Compound	Symmetry	Case	Theory	Remark	Result
monoclinic HfSe₃ (hafnium triselenide)	P2₁/m	-1.5% axial strain in the [010] direction	r2SCAN+D3(BJ)	-	volume 23.4 Å³ per atom
monoclinic Sb₂Se₂Sn₂Te₃	Cm	-	LAK	doubtful: it includes the strain energy of another functional's geometry	formation energy -0.09 eV per atom
trigonal AlAs₂In₅Sb₄	P3m1	-	r2SCAN	-	lattice constant a 4.485 Å; lattice constant c 22.00 Å; density 5.364 g/cm³; mean distance to the nearest neighbour 2.705 Å; shortest distance from Al to its first shell of neighbours 2.453 Å; longest distance from Al to its first shell of neighbours 2.665 Å
orthorhombic CdMg₃Te₄	Pmm2	-	r2SCAN	-	density 4.230 g/cm³; mean distance to the nearest neighbour 2.803 Å; lattice constant a 4.592 Å; lattice constant b 9.174 Å; lattice constant c 6.483 Å; mean distance from the Mg site to its 4 nearest neighbours 2.799 Å